Calculated properties

An O atom (bonded to 1 Ga and 2 Zn at 1.83 to 2.05 Å) in amorphous InGaZnO4 (defect-free, quenched sample 6) was studied in HSE06 on r²SCAN geometries (remark: such values missed their lab check; a learned potential made the glass), where its ¹⁷O C_Q equals 4.04 MHz.